Simulation summary

germanium, Cr_Ge, at the measured lattice, charge 0, spin 1, about Td symmetry, nucleus: Cr with 4 Ge at 2.47 to 2.48 Å, part of the defect and with the most spin; PBEsol on HSE06 geometries (remark: transition-metal guests' couplings missed their lab check; may be spin-contaminated; the orbital term is left out, and may be large); A_iso(⁵³Cr): 11.9 MHz; axial part (A∥ − A_iso)/2 of the ⁵³Cr hyperfine tensor: 0.00 MHz
silicon, Au_Si–Cr_i center, charge -1, spin 2, about Cs symmetry, nucleus: Cr with 9 Si at 2.48 to 2.80 Å and 1 Au at 2.59 Å, part of the defect and with the most spin; PBEsol on HSE06 geometries (remark: transition-metal guests' couplings missed their lab check; not a gapped ground state in this method; sensitive to the k-mesh; rough, as it's sensitive to the k-mesh; the orbital term is left out, and may be large); A_iso(⁵³Cr): 3.12 MHz; axial part (A∥ − A_iso)/2 of the ⁵³Cr hyperfine tensor: -1.18 MHz